At the rev-vdW-DF2 level, 1T-TaSe2 (uniaxial [1-100] strain of -1%) shows a lowest Γ-point phonon frequency excluding acoustic modes (imaginary reported as negative) of 149.7 cm-1.

At the r2SCAN50+SOC level, Li3CuCl4 in R3m shows a calculated band gap of 7.1 eV.